| compound | system | method | remark | Rice-Wang strengthening energy per solute atom (positive = strengthening, negative = embrittling), solute left at its as-cleaved site [eV] |
|---|---|---|---|---|
| Ar at the Σ3 (111)[1-10] symmetric tilt grain boundary of bcc Mo | areal solute density 1/0.69 nm⁻² | RPBE | only its sign in r2SCAN was checked against measurements | -5.15 |